HfZrO4 in Pc, N on O's site next to N on O's site, polar orthorhombic phase, Hf and Zr in alternate (001) planes, charge +3, spin 1/2, on the O site with 2 Hf and 1 Zr at a mean 2.11 Å and the O site with 2 Hf and 2 Zr at a mean 2.19 Å, about C1 symmetry, nucleus: O with 1 Hf at 2.01 Å and 2 Zr at 2.05 to 2.13 Å, 2.89 Å from the atom with the most spin by r2SCAN on HSE06 geometries (remark: the sign means little, as η is near 1) → nuclear quadrupole coupling constant of ¹⁷O 0.95 MHz
third transition state in the aqueous cleavage of the Si-C bond of SiF3-CH2SiH3 (a cluster model of SiC or SiCO) by NH2O⁻, 3 further explicit waters, etchant at 1 mol/L, associative path; at this point: 3 H transfers by ωB97M-V/SMD//B3LYP-D4 → Wiberg bond index of the Si–C bond to the leaving group 0.66, IAO partial charge of the central Si 1.83 e, leaving C atom charge (IAO) -1.11 e
amorphous In-Zn oxide (In:Zn = 1:5), Zn atom (bonded to 4 O at 1.98 to 2.07 Å), defect-free, quenched sample 6 by LAK on r2SCAN geometries (remark: such values missed their lab check; a learned potential made the glass) → electric quadrupole interaction constant C_Q(⁶⁷Zn) 20.3 MHz
the reaction CH2CH* → C2H2* + H* on Ir(100) by optB88-vdW//rev-vdW-DF2 (remark: not checked against measurements) → energy of reaction with all species adsorbed separately -0.77 eV
tetragonal GeO<sub>2</sub>, hydrogen dopant on an oxygen site by DD-RSH-CAM + a hydrogenic model with r2SCAN's band mass (remark: the host's gap may be too wide; this method missed its lab check) → (+/0) level relative to the valence band maximum 5.17 eV, (+/0) level's depth below the conduction band minimum 0.02 eV
4H-SiC in P6<sub>3</sub>mc, chlorine-gallium pair (Cl<sub>C</sub>–Ga<sub>Si</sub>), 4H polytype, charge +1, spin 1/2, on the hexagonal site of C and the hexagonal site of Si, about Cs symmetry, nucleus: Cl with 3 Si at 2.22 to 2.47 Å and 1 Ga at 2.36 Å, part of the defect, 2.47 Å from the atom with the most spin by DD-PBE0 on HSE06 geometries (remark: the sign means little, as η is near 1) → ³⁵Cl quadrupole coupling constant 13.1 MHz
amorphous In-Zn-O with In:Zn = 5:1, O atom (neighbours In at 2.12 Å (which has 5 O), In at 2.13 Å (5 O), Zn at 2.21 Å (5 O), In at 2.36 Å (6 O); 2.03 Å from the defect) at an O vacancy holding one H (charge +1; as H on metal; the missing O was bonded to 4 In; nearest metals In at 2.0 Å, In at 2.3 Å, In at 2.5 Å, In at 2.9 Å and Zn at 3.4 Å) by r2SCAN ΔSCF (remark: not checked against measurements; a learned potential made the glass; without the cell's charged background, about 0.2 eV higher per unit of positive charge) → O 1s core-level binding energy shift relative to the O average in the defect-free film -0.15 eV
Ge(111) with 100% of its topmost atoms present as Ge–H (one H each), band of the antisymmetric Hf-N stretch of N bonded to two C and Hf (mixed with the rock of CH3 bonded to N; symmetric N-C stretch of CH3 bonded to N; 2 modes per cell) at the reacting site after the step Ge-H* + Hf(NMe2)4 → Ge-Hf(NMe2)3* + HNMe2, lateral cell size 1.2 nm² by r2SCAN+rVV10 (remark: the product may have lower forms) → mean bond length ⟨r⟩ of the stretching bonds 2.008 Å, bond-projected interatomic force constant in Cartesian coordinates 20.0 eV/Å², assigned motion's contribution to the vibrational band 48 %
AlSb, platinum dopant on an aluminum site by r2SCAN+rVV10 (remark: the spin is unsure) → number of unpaired electrons per defect of charge +1 0.0, number of unpaired electrons per defect of charge 0 1, number of unpaired electrons per defect of charge -2 1, μ_Pt in the PAW sphere at defect charge state q = 0 0.27 μB, μ_Pt in the PAW sphere at defect charge state q = -2 0.29 μB
m-HfO<sub>2</sub>, tungsten-hydrogen pair (W<sub>Hf</sub>–H<sub>i</sub>), charge 0, spin 1/2, about C1 symmetry, nucleus: Hf with 7 O at 2.04 to 2.25 Å, 3.31 Å from the atom with the most spin by DD-PBE0 on HSE06 geometries (remark: hardly checked against measurements for such a metal; the isotropic part lacks core polarization) → ¹⁷⁷Hf isotropic hyperfine parameter a<sub>iso</sub> 7.14 MHz, ¹⁷⁷Hf anisotropic hyperfine parameter b (A∥ = a + 2b) 0.35 MHz
clean Au(100), recoil ejection of Au from the surface, outward impulse perpendicular to the surface on the uppermost Au atom with 8 Au–Au bonds to the slab, recoil energy 4.465 eV, 0 K cell of area 1.35 nm², single simulation by r2SCAN molecular dynamics → magnetization integrated over the atomic spheres of the Au at 262.35 fs 0.31 μB, magnetization integrated over the atomic spheres of the Au at 346.35 fs 0.36 μB
near-interfacial oxygen vacancy in the GeO<sub>2</sub>/Ge(001) system, 2.1 Å into the amorphous GeO2 from interface 1, total charge +1, reaction: Ge-H-Ge → Ge-Ge + H on a nearby anion by r2SCAN + transition-state theory with a kT/h prefactor (remark: one path at one site in one model; not checked against measurements) → log10 of the ZPE-corrected forward rate constant in s⁻¹ at 125 °C -2.8, log10 of the ZPE-corrected forward rate constant in s⁻¹ at 400 °C 3.8